Calculated properties

crystal & symmetry & case & method & remark & result \\
\hline
gaseous Al(SH)2 & - & name: bis(sulfanyl)aluminium & binary-encounter-Bethe (BEB) theory on G0W0 levels//ωB97X-D3(BJ) & not checked against measurements & electron-impact ionization rate coefficient (Maxwellian electrons, kT = 2 eV) 6.6e-16 m³/s; electron-impact ionization rate coefficient (Maxwellian electrons, kT = 3 eV) 4.5e-15 m³/s; electron-impact ionization rate coefficient (Maxwellian electrons, kT = 5 eV) 2.5e-14 m³/s; electron-impact ionization rate coefficient (Maxwellian electrons, kT = 10 eV) 1.1e-13 m³/s \\
clean Al(111) & - & Si atom (in SiH3; bonded to 3 H, and to Al of the surface) of the adsorbed product of the step SiH3(NiPr2) → SiH3* + NiPr2*, coverage 0.91 per nm² & r²SCAN ΔSCF on r²SCAN+rVV10 geometries & its lab check passed, but had no case like this; the product may have lower forms & core-level Si 2p3/2 binding energy (from the Fermi level, calibrated to one measured line) 99.37 eV \\
NH$_3$(ads) → NH$_2$(ads) + H(ads) on Rh(111) with 1.3 nm⁻² of preadsorbed hexafluoroacetylacetonate & - & 1.57 nm² cell, hfac: hexafluoroacetylacetonate & rev-vdW-DF2 & this method missed its lab check on clean surfaces' barriers; the clean surface's cell may differ in width & energy of the transition state less that on the clean surface, both relative to the gas -0.15 eV \\
N vacancy with added 2 F near the interface of pseudomorphic Al0.25Ga0.75N on GaN(0001) & - & 1.6 Å into the GaN from interface 1, the Ga face, (0001), of GaN against Al0.25Ga0.75N & HISS & one site in one model; not checked against measurements & binding energy (positive if bound) relative to 2 free F atoms (charge +1 before and after) 8.68 eV; binding energy (positive if bound) relative to 2 free F atoms (Fermi level at the VBM of GaN) 6.90 eV; binding energy (positive if bound) relative to 2 free F atoms (Fermi level at mid-gap of GaN) 8.68 eV; binding energy (positive if bound) relative to 2 free F atoms (Fermi level at the CBM of GaN) 7.82 eV \\
beta-Ga$_2$O$_3$ & - & H-Ca pair (H$_\text{i}$–Ca$_\text{Ga}$), on the Ga site with 6 O neighbours at a mean 2.00 Å, net spin 1 μB at charge +1 and 0 μB at charge 0 & hybrid DFT (HSE06) & - & transition level above valence band (+1/0) 0.49 eV; transition level below conduction band (+1/0) 3.72 eV \\
gas-phase oxidative addition Pt(CH3)2(cod) + Cl2 → Pt(CH3)2(cod)Cl2 & - & cod: 1,5-cyclooctadiene & PBE0-D3(BJ)//ωB97X-D3(BJ) & the same calculation in ωB97M-V missed its lab check on activation energies & activation enthalpy at 298 K (from separated reactants, singlet path) 87.7 kJ/mol \\
rock salt Al0.75Sc0.25N with Ca on 4.17% of the cation sites and O on 4.17% of the anion sites & - & stress-free, one quasi-random Al34Sc12Ca2N46O2 cell & DFT (LDA) & the same calculation in HSE06 missed its lab check & calculated band gap (counting any defect levels) 1.6 eV \\
bare, unpassivated (101) surface of the anatase polymorph of TiO$_2$ & - & surface Ti atom (bonded to 5 O, and to O of the adsorbate; 0.7 Å below the adsorbate-free surface's top heavy atom) beside intact adsorbed EtOH, coverage 0.86 per nm² & PBEsol ΔSCF on r²SCAN+rVV10 geometries & its calibration, in a metal, may not carry over; less sure for a transition metal in a compound & core-level Ti 2p3/2 binding energy (from the vacuum level of the adsorbate-free surface, calibrated to one measured line) 463.02 eV \\
substitutional In on an Al site near the amorphous Al$_2$O$_3$/amorphous In$_3$GaZn$_2$O$_8$ interface & - & 2.3 Å into the amorphous Al2O3 from interface 1, at a site bonded to 4 O, Fermi level at the VBM of amorphous In3GaZn2O8, against tetragonal In and fcc Al & hybrid DFT (HSE06) & one site in one model; a hybrid's energy for a metal is a doubtful reference; not checked against measurements & formation energy (charge 0) 4.52 eV \\
Si(100)-(2×1), with one H on each dimer atom & - & etch step (*Si)2(*SiH)Si• + CF4(g) → (*Si)2(*SiH)SiF + CF3(g) (the dangling bond taking F from CF4), 1.18 nm² cell & rev-vdW-DF2//r²SCAN+rVV10 & not checked against measurements & adsorption energy before reaction (negative if bound) -0.17 eV; reaction energy (from the separated reactants to the separated products) -0.25 eV; reaction energy (from the separated reactants to the adsorbed products, before desorption) -0.38 eV; desorption energy of the gaseous product 0.13 eV \\
a-SiOCN (11 at.% H, Si$_{40}$O$_{40}$N$_{18}$C$_{10}$H$_{14}$ supercell) & - & reaction Si-O + HBr → Si-Br + H-O of one molecule with one Si-O bond, at one 1.63 Å bond picked for a low transition state, with the attacked Si bonded to 4 O, and the leaving O to 2 Si at an angle of 144° to the bond & r²SCAN+rVV10 & the glass is a bond-switching model; rough, as the saddle's unstable mode wasn't resolved & zero-point correction to the transition-state energy (relative to the free gas and the empty glass) 0.10 eV \\
HfZrO4 & Pc & Al on Zr's site next to C on O's site, polar orthorhombic phase, Hf and Zr in alternate (001) planes, charge 0, spin 1/2, on the O site with 1 Hf and 2 Zr at a mean 2.11 Å, about C1 symmetry, nucleus: Zr with 7 O at 2.11 to 2.29 Å, 3.09 Å from the atom with the most spin & r²SCAN on HSE06 geometries & the isotropic part is numerically unsure by about 3 MHz; the isotropic part lacks core polarization; in a test radical the isotropic part was over 25% off the all-electron value & isotropic ⁹¹Zr hyperfine coupling a -10.4 MHz \\
GaP (gallium phosphide) & F$\bar{4}$3m, #216 & recoil event initiated on the gallium sublattice, bonded to 4 P, 144-atom cell at 0 K, kicked along [-1 1 0.2], 43° from pointing at a bonded neighbour, on a line that passes 0.5 Å from the Ga atom 3.8 Å ahead, one trajectory after a recoil of 13.1 eV & HSE06 on r²SCAN geometries & not checked against measurements & potential energy over the perfect crystal's (at the trajectory's highest frame) 10.40 eV \\
4H-SiC & - & substitutional S impurity at the C site (S$_\text{C}$), 4H polytype, charge +2, C3v symmetry, atom: the defect's S, with 4 Si as neighbours & DFT (r2SCAN) & - & single-atom (Einstein) wavenumber (stiffest axis, with all other atoms held) 413 cm-1; single-atom (Einstein) wavenumber (middle axis, with all other atoms held) 412 cm-1; single-atom (Einstein) wavenumber (softest axis, with all other atoms held) 411 cm-1 \\
Be-Zr co-doped wurtzite GaN with 4.17% Be and 4.17% Zr on the cation sites & - & stress-free, one quasi-random Ga44Be2Zr2N48 cell & DFT (r2SCAN) & not checked against measurements & lattice constant a 3.188 Å; lattice constant c 5.175 Å \\
InGaAs$_2$ (indium gallium arsenide) & - & recoil event initiated on the arsenic sublattice, CuAu-ordered zinc blende structure, bonded to 2 Ga and 2 In, 144-atom cell at 0 K, kicked along [1 -0.15 -0.7], 42° from pointing at a bonded neighbour, on a line that passes 1.1 Å from the As atom 4.2 Å ahead, one trajectory after a recoil of 15.7 eV & DFT (r2SCAN) & not checked against measurements & energy stored in the relaxed damage 5.70 eV \\
amorphous InGaZnO4 & - & reaction Ga-O + H2O → Ga-OH + H-O of one molecule with one Ga-O bond, at one 1.87 Å bond picked as typical, with the attacked Ga bonded to 5 O, and the leaving O to 1 Ga, 2 Zn and 1 In at angles of 103°, 106° and 131° to the bond, at the transition state & r²SCAN+rVV10 & a learned potential made the glass; other bonds change too; the attacked bond doesn't fully break & distance from the attacked Ga to the leaving O 1.96 Å; distance from the attacked Ga to the molecule's O 2.46 Å; distance from the molecule's O to the transferred H 1.47 Å; distance from the leaving O to the transferred H 1.02 Å \\
OH-terminated m-HfO$_2$(001) (7.6 bridging OH nm⁻²) & - & surface Hf atom (bonded to 5 O, and to F of the adsorbate; 1.2 Å below the adsorbate-free surface's top heavy atom) beside reacted MoF6 (split into F5MoO (with O from the slab, on Hf) and F (on Hf)), coverage 0.95 per nm² & HSE06 ΔSCF on r²SCAN+rVV10 geometries & its lab check passed, but had no case like this; other products may be lower; less sure for a transition metal in a compound & core-level Hf 4f7/2 binding-energy shift (relative to the substrate's own line) 0.69 eV \\
α-quartz SiO2 & P3221 & C on O's site next to P on Si's site, net spin 1 μB at charge 0 and 0 μB at charge -1 & DFT (r2SCAN) & such values missed their lab check & emission width at 0 K (electron capture at charge 0) 0.67 eV; emission width at 0 K (hole capture at charge -1) 0.67 eV \\
hydroxylated α-Al$_2$O$_3$ (0001) with a bridging OH density of 15.3 nm⁻² & - & reaction O-H* + Mg(EtCp)2 → O-Mg(EtCp)* + EtCpH (first ligand exchange), 1.37 nm² cell & RPBE//r²SCAN+rVV10 & not checked against measurements & reaction energy (from the separated reactants to the separated products) -0.68 eV; reaction energy (from the separated reactants to the separated products, at the best site found) -0.52 eV; reaction energy (from the separated reactants to the adsorbed products, before desorption) -0.03 eV; desorption energy of the gaseous product -0.65 eV \\
WC (tungsten carbide) & P$\bar{6}$m2, #187 & Ar at a vacancy trap on the C sublattice, Ar next to 6 W and 8 C & r²SCAN+rVV10 on rescaled r²SCAN geometries & not checked against measurements; the small cell strains the interstitial, raising its energy & binding energy of interstitial Ar to the vacancy (positive if they attract, without zero-point energy) 8.00 eV; binding energy of interstitial Ar to the vacancy (positive if they attract, with zero-point energy from r2SCAN) 8.00 eV \\
a-CaMgSi$_2$O$_6$ & - & reaction Ca-O + NH3 → Ca-NH2 + H-O of one molecule with one Ca-O bond, at one 2.41 Å bond picked as typical, with the attacked Ca bonded to 7 O, and the leaving O to 1 Si and 3 Ca at angles of 98°, 101° and 161° to the bond, with the molecule beside it, before it reacts & r²SCAN+rVV10 & a learned potential made the glass; other bonds change too & Bader charge of the attacked Ca 1.62 e; Bader charge of the leaving O -1.59 e; Bader charge of the molecule's N -1.40 e; Bader charge of the transferred H 0.46 e \\
amorphous indium gallium oxide with an atomic In:Ga ratio of 1:5 & - & O atom (bonded to 1 In and 2 Ga at 1.86 to 2.09 Å), defect-free, quenched sample 4 & LAK on r²SCAN geometries & such values missed their lab check; a learned potential made the glass & quadrupole coupling C_Q of ¹⁷O 4.81 MHz \\
amorphous gallium zinc oxide with an atomic Ga:Zn ratio of 1:5 & - & Zn atom (bonded to 4 O at 1.92 to 2.08 Å) (the higher in coupling of 2 such), defect-free, quenched sample 4 & LAK on r²SCAN geometries & such values missed their lab check; a learned potential made the glass & quadrupole coupling C_Q of ⁶⁷Zn 26.0 MHz \\
the aqueous conversion of [RuO(C3H2O4)(H2O)3] (octahedral, triplet, ligand bound by 2 carboxyl O) to [Ru(C3H2O4)(OH)2(H2O)] (trigonal bipyramidal, singlet, ligand bound by 2 carboxyl O) & - & balanced by liquid water; ligand, in any protonation state: malonate & PBE0-D3(BJ)/SMD//B3LYP-D4 with no outer waters & not checked against measurements & standard Gibbs energy change at 25 °C 18.2 kJ/mol \\
cubic Y$_2$O$_3$ & - & substitutional Bi impurity at the Y site (Bi$_\text{Y}$), charge -1, spin 1/2, on the Y site with 6 O at a mean 2.28 Å, about C3 symmetry, nucleus: O with 4 Y at 2.25 to 2.33 Å, 4.44 Å from the atom with the most spin, mean of 3 alike & hybrid DFT (HSE06) & this charge is never the stable one & principal ¹⁷O hyperfine value (smallest in size) -0.60 MHz; principal ¹⁷O hyperfine value (middle in size) -0.63 MHz; principal ¹⁷O hyperfine value (largest in size) -1.32 MHz; core-polarization part of the isotropic ¹⁷O hyperfine coupling 0.10 MHz \\
diamond-cubic Ge & Fd-3m & B on Ge's site next to N on Ge's site, net spin 0 μB at charge 0 and 1 μB at charge -1 & DFT (r2SCAN) & the pair isn't bound at some charges; this method missed its lab check & transition level above valence band (0/-1) 0.35 eV; transition level below conduction band (0/-1) 0.10 eV \\
protonolysis reaction Mo(CH$_2$CHCH$_2$)$_4$(g) + HI(g) → Mo(CH$_2$CHCH$_2$)$_3$I(g) + CH$_3$CHCH$_2$(g) & - & - & transition-state theory with Eckart tunneling on PW6B95-D3(BJ)//ωB97X-D3(BJ) & the same calculation in ωB97M-V missed its lab check on rates & log10 of the rate constant in cm³ molecule⁻¹ s⁻¹ (100 °C, high-pressure limit) -19.8; log10 of the rate constant in cm³ molecule⁻¹ s⁻¹ (200 °C, high-pressure limit) -18.4; log10 of the rate constant in cm³ molecule⁻¹ s⁻¹ (300 °C, high-pressure limit) -17.4; log10 of the rate constant in cm³ molecule⁻¹ s⁻¹ (400 °C, high-pressure limit) -16.7 \\
rutile-structured TiO$_2$ with Ti-site co-substitution of 1 In and 1 Ta per 16-f.u. supercell & - & lowest arrangement found, stress-free, space group Cm, the ideal rutile cell's axes a ≤ b, single domain at 0 K and fixed strain & r²SCAN+rVV10 with PBEsol's Born charges and ε∞ & this method missed its lab check; the rutile cell can't hold a distortion that may lower it; a very soft mode makes the permittivity uncertain along one axis; functionals disagree on how polar it is; the cell is polar, so this may be a frozen ferroelectric's response; undoped rutile TiO2 comes out much too soft & mean static permittivity 472; static permittivity along a 370; static permittivity along b 370; static permittivity along c 680 \\
CF$_2$ on a hydroxylated MgO(111) slab, bridging OH density 13.1 nm⁻² & - & coverage 1.09 per nm², intact & r²SCAN+rVV10 & at best metastable, as a reacted form is lower in r2SCAN+rVV10 & shortest bond from adsorbate C to surface O 1.49 Å; shortest hydrogen bond (O-H···F, from the surface's H to the acceptor) 2.19 Å; largest change in C-F bond length on adsorption 0.114 Å \\
B$_2$H$_6$ on the clean wurtzite ZnO(10$\bar{1}$0) surface & - & coverage 0.75 per nm², intact & HSE06-D3//r²SCAN+rVV10 & not checked against measurements; at best metastable, as a reacted form is lower in r2SCAN+rVV10 & adsorption energy (negative if bound) -0.68 eV \\
Pt(111), with a quarter layer of O in fcc hollows (2×2) & - & surface O atom (bonded to Pt, and to C of the adsorbate; 0.9 Å above the adsorbate-free surface's top heavy atom) beside reacted pyridine (split into C5H4N (on O and Pt) and H (on Pt)), coverage 0.94 per nm² & r²SCAN+rVV10 & other products may be lower & bond length O-Pt 2.04 Å; bond length O-C (to the adsorbate) 1.29 Å \\